Simulation summary

formula	symmetry	case	theory	remark	formation energy [eV/atom]	measured
BiCl6Sb	-	2D slab	DFT (PBEsol)	-	-1.0	-
B2Ba2HgO6	R-3m, No. 166	-	MACE-MPA-0 (machine-learned potential)	-	-2.4	-
MgZn2S2Se	P3m1	-	DFT (PBEsol)	-	-0.9	-
AlAu4Ga7	Amm2, No. 38	-	PET-OMat-S (machine-learned potential)	-	-0.3	-
GeHfO10W2	Pmm2, No. 25	-	DFT (PBEsol)	-	-2.2	-
FeCoB2	P21/m	-	DFT (PBE)	-	-0.4	-
ZrSi	Cmcm	-	MACE-MPA-0 (machine-learned potential)	doubtful: it relaxed to a cell whose proportions differ from the given one's by over 8%	-0.5	ZrSi (phase not stated): formation enthalpy = -155 kJ/mol (298 K)
BiMn2O7Y	Imma, No. 74	-	PBE+U	-	-2.3	-
O6Pb2TiZr	Pmm2, No. 25	-	r2SCAN meta-GGA	doubtful: it includes the strain energy of another functional's geometry	-2.7	-
Ag3Au3Sn2	Pmm2, No. 25	-	DFT (PBEsol)	-	0.0	-
GeNi3PdSi	P3m1, No. 156	-	PET-OMat-S (machine-learned potential)	-	-0.4	-
AuCl6CsInRb	F-43m, No. 216	-	DFT-LDA	-	-1.6	-
MoW	Ama2, No. 40	-	DFT (PBE)	-	0.1	-
Mn2Ni3Pt3	P4mm, No. 99	-	r2SCAN meta-GGA	-	-0.4	-
Au3Pd3Sn2	R-3m, No. 166	-	DFT (PBE)	-	-0.2	-
BN3Sc2	P4/mmm, No. 123	-	AM05	doubtful: it includes the strain energy of another functional's geometry	-1.0	-